{"formula": "GeBi2STe3", "case": "free-standing 2D crystal, uniaxial ΔL/L_0 = +1.5% along the in-plane direction orthogonal to a shortest lattice vector", "xc": "DFT (LDA)", "calculated smallest direct gap [eV]": 0.443}
{"formula": "ordered Hf0.5Zr0.5SSe", "sg": "P3m1", "case": "+1.2% (0001) biaxial strain", "xc": "PET-MAD-S 1.6+D3(BJ) (machine-learned potential)", "volume [Å³ per atom]": 24}
{"formula": "NiCu5", "sg": "P4/mmm", "xc": "DFT (PBEsol)", "lattice constant a [Å]": 2.505, "lattice constant c [Å]": 10.61, "density [g/cm³]": 9.391, "mean distance to the nearest neighbour [Å]": 2.488}
{"formula": "nickel bismuthide", "sg": "Fm-3m", "xc": "DFT (r2SCAN)", "volume [Å³ per atom]": 20}
{"formula": "Hg6ZnSeTe6", "sg": "R3m", "case": "+2% strain along [0001], no Poisson relaxation", "xc": "Stillinger-Weber (force field)", "energy relative to the unstrained cell [meV/atom]": 2.857, "uniaxial stress, positive in tension [GPa]": 1.422}
{"formula": "ordered AlP0.5As0.5", "sg": "P-4m2", "xc": "MACE-MPA-0 (machine-learned potential)", "volume [Å³ per atom]": 22}
{"formula": "Si2GeN4", "sg": "P21/m", "case": "+2.4% biaxial strain in the (100) plane", "xc": "DFT (PBEsol)", "calculated smallest direct gap [eV]": 3.386}
{"formula": "CsPbBr2Cl", "sg": "P4/mmm", "xc": "DFT (LDA)", "volume [Å³ per atom]": 37}